DFT results

We ran r²SCAN on CoLiS2 (I-42d, no. 122) and found that its magnetic moment is 0.0 μB/atom.

We ran r²SCAN on SnBaSi3O9 (P-6c2, no. 188) and found that its formation energy is -2.9 eV/atom.

When MoFe2O6 (P42/mmc, no. 131) is calculated with PBE, the largest atomic moment is 3.14 μB, the magnetisation is 0.00 T and the lead of parallel spins over the best other order is -326.8 meV per magnetic atom.

We ran PBE0 on YO2H (P21/m, no. 11) and found that its theoretical least direct gap is 6.59 eV, its density is 4.59 g/cm³ and its energy above competing phases is -19 meV/atom.

When KCrF4 (P4/mmm) is calculated with r2SCAN+U, the largest atomic moment is 2.37 μB, the magnetisation is 0.00 T and the lead of parallel spins over the best other order is -37 meV per magnetic atom.

When SnNaP (P63mc, no. 186) is calculated with r2SCAN+rVV10, the magnetic moment is 0.0 μB/atom.

When GaTl2CsF6 (F-43m, no. 216) is calculated with HSE06 with spin-orbit coupling, the theoretical band gap is 4.7 eV.

We ran PBEsol on Ca2MnCoH8 (Amm2) and found that its density is 3.39 g/cm³ and its states at Fermi level is 0.22 per eV per atom.

We ran r²SCAN on GaPd2 (I4/mmm, no. 139) and found that its density is 10.76 g/cm³, its energy above competing phases is 70 meV/atom, its cohesive energy is 4.25 eV/atom and its states at Fermi level is 0.37 per eV per atom.

When HeSiO2 (R32, no. 155) is calculated with PBE0, the magnetic moment is 0.0 μB/atom.

When Eu3AsN (Pm-3m, no. 221) is calculated with r²SCAN, the density is 7.60 g/cm³, the energy above competing phases is 40 meV/atom, the cohesive energy is 4.02 eV/atom and the states at Fermi level is 0.52 per eV per atom.

When LiV4O5 (I4/m) is calculated with r2SCAN+U, the volume is 10 Å³/atom.